First-principles data

Mo3VB4 in P-1 | r²SCAN-L | density of states within about 0.4 eV of the Fermi level 0.516 states/eV per atom
SnHf2O in Fdd2, under 2 GPa | MS-PBEl | volume 17.8 Å³/atom
Zn4CdSeTe4 in Cm, sheared by +1.2% between the [0001] and [1-100] axes | DFT-r2SCAN | hole mass (harmonic mean over directions) 0.306 m_e | energy relative to the unstrained cell 0.251 meV/atom | shear stress 0.232 GPa
W2B in I4/mcm, +5.4% shear strain between [001] and [100] | SG4 | computed band gap 0.00 eV [measured: unstrained W2B (I4/mcm): band gap 0 eV (a metal, no gap)]
Mn2C in P6_3/mmc | PBEsol+DMFT | computed band gap 0.00 eV
Fe3MoTa4 in I4/mmm | DFT-PBEsol | magnetic moment 0.22 μB/atom
FeHfBC in P4/nmm, +3% (001) biaxial strain | DFT (LDA) (remark: not the ground state) | magnetic moment 0.29 μB/atom
Cu3Nb in Fm-3m | RPA@r²SCAN | formation energy 0.09 eV/atom
CoBaSeSO8 in Cm, ↑↑↓ spin order | PBE0 (remark: doubtful) | energy relative to the parallel start 5.186 meV per Co atom
Cs3RbNa2BiAs in P3m1 | DFT-r2SCAN | lattice constant a 5.680 Å | lattice constant c 12.36 Å | density 3.915 g/cm³ | mean distance to the nearest neighbour 3.553 Å
PdCo2Se4 in P-1, chemically ordered, C2/m | DFT-PBEsol | volume 17.0 Å³/atom
TcPt3O6 in Cmmm | rev-vdW-DF2 | volume 11.5 Å³/atom
Y2C3N6 in C2/m, +1% uniaxial deformation along [010] | DFT-r2SCAN (remark: doubtful) | hole mass (harmonic mean over directions) 1.582 m_e
C24H18N6 in P-1 | PET-OMAD-S+D3(BJ) (machine-learned potential) (remark: without LO-TO splitting) | highest zone-center phonon 3109 cm-1
tristrontium aluminate in I4/mmm, +1.2% (100) biaxial strain | LAK | electron effective mass 0.62 m_e
Co3Ge in Pm-3m | PET-OMat-S (machine-learned potential) | shear modulus (Hill average) 51.98 GPa | Young's modulus (Hill average) 141.4 GPa | elastic constant C11 197.3 GPa | elastic constant C12 154.3 GPa | elastic constant C44 92.46 GPa | Poisson's ratio (Hill average) 0.360
CsFeO6I in P312, at 5 GPa | HSE06+BSE | binding energy of the lowest direct exciton 2.238 eV | energy of the lowest bright exciton 2.453 eV
B2 MnNi in Pm-3m, under biaxial strain of +1% in the (001) plane, other dimensions fixed | DFT-r2SCAN | density of states within about 0.2 eV of the Fermi level 0.507 states/eV per atom | mean Fermi velocity 4.279 10⁵ m/s | spin polarisation near the Fermi level -36.63 % | largest spin moment on one atom 3.910 μB | orbital moment of the most magnetic element 0.002 μB | energy relative to the unstrained cell 2.485 meV/atom
ZnFe3 in R-3m | PET-OMat-S (machine-learned potential) | shear modulus (Hill average) 79.48 GPa | Young's modulus (Hill average) 200.8 GPa | elastic constant C11 304.8 GPa | elastic constant C12 104.8 GPa | elastic constant C13 39.99 GPa | elastic constant C33 299.5 GPa
B1 scandium antimonide | DFT-r2SCAN | lattice constant a 5.882 Å | density 5.441 g/cm³ | mean distance to the nearest neighbour 2.941 Å | shortest distance from Sc to another atom 2.941 Å [measured: a = 5.859 Å (NaCl type)]
CrFe2Ru in I4/mmm | DFT-PBEsol (remark: doubtful; without LO-TO splitting) | highest zone-center phonon 248 cm-1
ReRuFeAl in F-43m, on the lattice of MnRuFeAl | DFT-PBEsol | elastic constant C44 147.0 GPa | largest spin moment on one atom 1.222 μB | Poisson's ratio (Hill average) 0.431
Mo4Ta3Hf in P4/mmm | DFT-r2SCAN | lattice constant a 4.577 Å | lattice constant c 6.491 Å | density 13.49 g/cm³ | mean distance to the nearest neighbour 2.797 Å
Zr2Sn3S6Se4 in P3m1 | rev-vdW-DF2 | volume 24.0 Å³/atom
MnMoAs in P-43m | SG4 | density of states within about 0.4 eV of the Fermi level 0.470 states/eV per atom
SnSr2GeO6 in C2/m | DFT-r2SCAN | volume 12.2 Å³/atom
CaLiBN2 in I-4m2 | DFT-PBEsol (remark: doubtful) | hole mass (harmonic mean over directions) 3.174 m_e
Pb2OPo in P4/nmm | DFT-PBEsol | formation energy -0.59 eV/atom
iridium pernitride in P2_1/c, -0.5% uniaxial deformation along [010] | DFT-HSE06 | computed smallest direct gap 1.757 eV | hole mass (harmonic mean over directions) 0.385 m_e | energy relative to the unstrained cell 0.693 meV/atom | uniaxial stress, positive in tension -4.611 GPa
C12H16NiO2Se8 in P-1, with the lattice vectors of C12H16NiO2S8 | HISS | electron effective mass 1.72 m_e
Nb5C4N in R-3m | DFT-PBEsol | density of states within about 0.2 eV of the Fermi level 0.379 states/eV per atom | shear modulus (Hill average) 204.8 GPa | Young's modulus (Hill average) 506.4 GPa | elastic constant C11 592.7 GPa | elastic constant C12 160.8 GPa | elastic constant C13 209.1 GPa
Ni3Te4 in R-3m, under 10 GPa | PBEsol+DMFT | largest lasting moment of a d shell in the paramagnet 0.116 μB | largest instantaneous moment of a d shell 0.986 μB | mass enhancement of the quasiparticles 1.244